| crystal | symmetry | case | theory | surface energy [J m-2] |
|---|---|---|---|---|
| Ca8Al8O19 | Cm | (010) surface | r2SCAN meta-GGA | 2.12 |